* ClFNa$_{2}$ (110) in No. 123, 13.3 Å thick film: PBE+D3(BJ) (remark: doubtful: it includes the strain energy of another functional's geometry) E$_{surf}$ 0.19 J/m²
* MoP (11-20) in No. 187, 8.1 Å thick film: DFT-PBE E$_{surf}$ 2.42 J/m²
* WC-type NNb (11-20), 5.9 Å thick film: PW91 (remark: doubtful: it includes the strain energy of another functional's geometry) E$_{surf}$ 2.80 J/m²
* TiSe in Pnma, (001) surface, 12.5 Å film: DFT-PBE E$_{surf}$ 1.08 J/m²
* Au$_{2}$CuPt$_{3}$ (100) in No. 12, 12.7 Å thick film: MACE-MPA-0 (machine-learned potential) E$_{surf}$ 1.46 J/m²
* MoGeSi in I4mm, (110) surface, 11.5 Å film: BLYP (remark: doubtful: it includes the strain energy of another functional's geometry) E$_{surf}$ 1.23 J/m²
* zinc-blende InSb (110), 7.0 Å thick film: DFT-r2SCAN (remark: doubtful: it includes the strain energy of another functional's geometry) E$_{surf}$ 0.47 J/m²
* Sc5GaN6 in C2/m, (100) surface, 13.5 Å film: PET-MAD-S 1.6+D3(BJ) (machine-learned potential) E$_{surf}$ 1.68 J/m²
* Al$_{5}$Cd$_{2}$ (100) in No. 139, 7.4 Å thick film: PW91 (remark: doubtful: it includes the strain energy of another functional's geometry) E$_{surf}$ 0.74 J/m²
* AlGaO$_{3}$ (10-11) in No. 148, 16.1 Å thick film: SevenNet-l3i5 (machine-learned potential) E$_{surf}$ 1.61 J/m²
* fluorite-type Al$_{2}$Pt (111), 3.4 Å thick film: DFT-PBEsol E$_{surf}$ 1.25 J/m²
* fluorite CdF$_{2}$ (111), 15.9 Å thick film: DFT-PBE E$_{surf}$ 0.32 J/m²
* Al$_{3}$Lu (10-10) in No. 194, 10.5 Å thick film: DFT (LDA) (remark: doubtful: it includes the strain energy of another functional's geometry) E$_{surf}$ 1.38 J/m²
* ScAuGe in P4/nmm, (100) surface, 4.8 Å film: PET-OMAD-S (machine-learned potential) E$_{surf}$ 0.85 J/m²
* rock-salt SbSc (001), 14.7 Å thick film: PW91 (remark: doubtful: it includes the strain energy of another functional's geometry) E$_{surf}$ 0.53 J/m²
* IrRu$_{2}$ (001) in No. 12, 12.5 Å thick film: PET-OMAD-S (machine-learned potential) E$_{surf}$ 3.28 J/m²
* HfO$_{4}$Zr (100) in No. 4, 15.3 Å thick film: DFT-PBE E$_{surf}$ 1.52 J/m²
* GaInSb$_{2}$ (11-20) in No. 156, 4.5 Å thick film: DFT-PBE E$_{surf}$ 0.28 J/m²
* hexagonal close-packed Pd (0001), 9.3 Å thick film: MEAM (force field) E$_{surf}$ 1.38 J/m² [observed: Pd (fcc, Fm-3m): mean surface energy 2.1 J/m²]
* VWN2 in Imm2, (100) surface, 4.2 Å film: DFT-r2SCAN (remark: doubtful: it includes the strain energy of another functional's geometry) E$_{surf}$ 3.05 J/m²
* Bi$_{2}$Sb$_{2}$Se$_{3}$Te$_{3}$ (010) in No. 8, 8.4 Å thick film: PET-MAD-S 1.6 (machine-learned potential) E$_{surf}$ 0.20 J/m²
* MgO (110) in No. 225, 4.5 Å thick film: DFT (LDA) E$_{surf}$ 2.85 J/m² [observed: MgO (Fm-3m): mean surface energy 1.2 J/m² (approximate experimental value)]
* hexagonal NbSi$_{2}$ (0001), 4.4 Å thick film: PET-MAD-S 1.6 (machine-learned potential) E$_{surf}$ 2.23 J/m²
* α-PbF2 in Pnma, (001) surface, 7.8 Å film: DFT-PBE E$_{surf}$ 0.16 J/m²